Simulation summary

formula & system & theory & remark & result \\
\hline
TiSi₂ (C54) (122) twin boundary & axes chosen with a < b < c & DFT (r2SCAN) & not checked against measurements & grain boundary energy 1.357 J/m²; excess volume per area 0.14 Å \\
(1̄ 5 4̄)/(1̄ 2 1̄) asymmetric tilt boundary of fcc iridium with a 19.1° rotation around the common [111] axis & - & RPBE & not checked against measurements & grain boundary energy 1.81 J/m² \\
bcc Nb Σ3[11̄0](111̄)/(1̄1̄5) ATGB & - & DFT (r2SCAN) & this method missed its lab check & grain boundary energy 0.498 J/m²; excess volume per area 0.06 Å \\
[12̄10](202̄1) symmetric tilt GB (tilt axis, then GB plane) in hcp Re & - & DFT (r2SCAN) & this method missed its lab check & grain boundary energy 0.938 J/m²; excess volume per area 0.08 Å \\
Σ17 [001](410) STGB of an fcc rhodium bicrystal & - & DFT-PBEsol & the same calculation in r2SCAN missed its lab check & grain boundary energy 1.831 J/m² \\
the Σ29 (520)[001] symmetric tilt grain boundary in bcc W & - & RPBE & the same calculation in r2SCAN missed its lab check & grain boundary energy 2.510 J/m² \\
Σ21 [112̄] symmetric tilt grain boundary with a (42̄1) boundary plane in fcc copper & - & DFT-PBEsol & the same calculation in r2SCAN missed its lab check & grain boundary energy 0.911 J/m² \\
asymmetric 35.4° grain boundary (1 -4 1)/(-11 -4 5) (Σ27) in CsCl-type ScAl & - & DFT (r2SCAN) & not checked against measurements; a lower structure may exist; may depend on the cell's size & grain boundary energy 0.71 J/m² \\
(415̄4) twin in WC-type TaN & - & DFT-PBEsol & not checked against measurements; a lower structure may exist & grain boundary energy 3.470 J/m² \\
the asymmetric 52.2° grain boundary (3 -4 0)/(2 -11 10) (Σ75) in CsCl-type NiAl & - & DFT (r2SCAN) & not checked against measurements; may depend on the cell's size & grain boundary energy 1.31 J/m² \\
Σ3 (111)[1-10] symmetric tilt grain boundary in rock-salt TiC & - & DFT (r2SCAN) & not checked against measurements & grain boundary energy 1.015 J/m²; excess volume per area -0.02 Å \\
Σ25 (430)[001] symmetric tilt grain boundary in CsCl-type IrAl & - & DFT (r2SCAN) & not checked against measurements; a lower structure may exist; may depend on the cell's size & grain boundary energy 1.392 J/m²; excess volume per area 0.39 Å \\
Σ3(775̄)/(1̄ 1̄ 11)[11̄0] asymmetric tilt GB in diamond cubic Si & - & DFT (r2SCAN) & not checked against measurements; a lower structure may exist; may depend on the cell's size & grain boundary energy 0.878 J/m²; excess volume per area 0.29 Å \\
(213̄2) twin boundary in A3 Hf & - & DFT-PBEsol & the same calculation in r2SCAN missed its lab check; may depend on the cell's size; the boundary is a wide layer & grain boundary energy 0.925 J/m² \\
rutile TiO₂ (401)[010] symmetric tilt grain boundary & - & hybrid DFT (HSE06) & not checked against measurements; may depend on the cell's size; a lower structure may exist; the boundary is a wide layer & grain boundary energy 1.006 J/m² \\
Σ83 (735)[11-2] symmetric tilt grain boundary in diamond-cubic Ge & - & hybrid DFT (HSE06) & not checked against measurements; may depend on the cell's size & grain boundary energy 0.792 J/m² \\